formula & system & theory & remark & length of the H atom's shortest bond, to Ga (charge state 0) [Å] \\
\hline
H interstitial near the interface of pseudomorphic Al$_{0.25}$Ga$_{0.75}$As with GaAs(001) & 5.6 Å into the Al0.25Ga0.75As from interface 1, bonded to 1 As + 1 Ga at charge +1, bonded to 1 Al at charge -1 & hybrid DFT (HSE06) & one site in one model & 1.671 \\